We ran HSE06 hybrid DFT on MgAlCrS4 (space group Pnma) and found that its calculated energy gap is 2.7 eV. When USc2O6 (space group P321, #150) is calculated with HSE06 hybrid DFT, the calculated energy gap is 3.8 eV. When Cu2ZnSnTeSe3 (space group Cm) is calculated with HSE06 hybrid DFT, the calculated energy gap is 0.5 eV. We ran HSE06 hybrid DFT on AgSc3S (space group Cmcm, #63) and found that its calculated energy gap is 0.0 eV. When LaMnSbO6 (space group P-31c) is calculated with HSE06 hybrid DFT, the calculated energy gap is 4.4 eV. When LaBO3 (space group R-3c) is calculated with r2SCAN meta-GGA, the calculated energy gap is 5.1 eV. When Ca3UO6 (space group R-3) is calculated with HSE06 hybrid DFT, the calculated energy gap is 4.2 eV. We ran HSE06 hybrid DFT on Ga5CuS8 (space group C2, #5) and found that its calculated energy gap is 2.1 eV. When Ga5CuS8 (amorphous) is measured, the band gap is 2.0 eV (film, spray-pyrolysed). We ran r2SCAN meta-GGA on Pt6BaP2 (space group Pa-3, #205) and found that its calculated energy gap is 0.0 eV. When silver sulphide (space group Cmcm, #63) is calculated with DD-r2SCANH with spin-orbit coupling, the calculated energy gap is 1.8 eV. Experimentally, Ag2S (α, monoclinic) has a band gap of 1.0 eV (298 K, approximate value). We ran DD-r2SCANH with spin-orbit coupling on Y3Sc2Al3O12 garnet and found that its calculated energy gap is 7.4 eV. Experimentally, Y3Sc2Al3O12 (Ia-3d) has a band gap of 6.0 eV (garnet, 298 K). We ran r2SCAN meta-GGA on TlIr2Sm5 (space group I4/mcm, #140) (without spin polarization) (remark: 4f levels left out) and found that its calculated energy gap is 0.0 eV. We ran DD-r2SCANH with spin-orbit coupling on Nb4ZnLi2O12 (space group P1, #1) and found that its calculated energy gap is 5.3 eV. We ran HSE06 hybrid DFT on WLaBO6 (space group P2_1, #4) and found that its calculated energy gap is 5.5 eV. We ran G0W0 with spin-orbit coupling on Tl4SiS4 (space group Cc, #9) and found that its calculated energy gap is 2.9 eV. In the lab, Tl4SiS4 (phase not stated) shows a band gap of 2.2 eV. When C3O6N8 (space group P2_12_12, #18) is calculated with HSE06 hybrid DFT, the calculated energy gap is 3.9 eV.